DFT results

Compound; Symmetry; Case; Theory; Result
orthorhombic MoOs3; Pmmn; -0.75% biaxial strain in the (100) plane; DFT-HSE06; calculated band gap 0.0 eV
monoclinic La2W2C3; C2/m; -; DFT-PBEsol; formation energy -0.2 eV per atom